DFT results

HSE06@PBE run on sodium tetrachloroindate (NaInCl4) (space group R-3m), P = 3 GPa finished: calculated smallest valence-to-conduction band gap at the same k-point = 3.901 eV